Computed values

one N atom on free-standing graphene with a Stone-Wales defect by r²SCAN+rVV10 (remark: bonds of the sheet break open; a trap on the path costs more to leave; only between two bound sites, not for getting free; leaving the opening costs more) => zero-point energy correction to the permeation barrier from the adsorption site -0.03 eV
one O atom on free-standing monolayer h-BN with a single B vacancy whose 3 rim atoms are replaced by O by r²SCAN+rVV10 (remark: bonds of the sheet break open; changing places with one of the sheet's atoms may be far easier) => zero-point energy correction to the permeation barrier from the adsorption site 0.00 eV